DFT results

CoITm (P-3m1) by r²SCAN+rVV10 (remark: 4f levels left out) => exfoliation energy 15.0 meV Å⁻², IP of the freestanding monolayer 4.323 eV, theoretical Eg(monolayer) − Eg(bulk) 0.00 eV, vacuum level difference across the freestanding monolayer 0.00 eV
Cd4Te2SeS (I-42m) by r2SCAN => E_form -0.7 eV/atom
BeMgS2(102) slab (I-42d) by r2SCAN => surface energy 0.6 J/m^2
Hf2InMo (Fm-3m) by r2SCAN => E_form -0.2 eV/atom